We ran HSE12s on the (110) surface of In2AlP3 in Cmc21 (11.9 Å film) (remark: doubtful: it includes the strain energy of another functional's geometry) and found that its surface energy is 0.7 J/m2.
We ran r²SCAN on the (010) surface of Cd3Hg2STe4 in P1 (6.7 Å film) and found that its surface energy is 0.2 J/m2.
When the (1 1 0) ThNiPb surface in #216 (9.3 Å thick film) is calculated with r²SCAN+rVV10, the surface energy is 1.6 J/m2.
When the (10-10) Zn2Al7 surface in #162 (8.5 Å thick film) is calculated with GGA-PBEsol, the surface energy is 1.0 J/m2.